First-principles data

With PBEsol, we obtain for SnCuHf (P4/nmm, No. 129) a theoretical band gap of 0.00 eV. Calculations on Sr3PbO4 (Amm2) with HSE06 yield a theoretical band gap of 2.68 eV. With WC, we obtain for ordered Ba0.5Ca0.5N2 (C2, No. 5) a theoretical band gap of 0.00 eV. Calculations on ZrAg3NaSe4 (P-43m, No. 215) with LDA yield a theoretical band gap of 1.28 eV.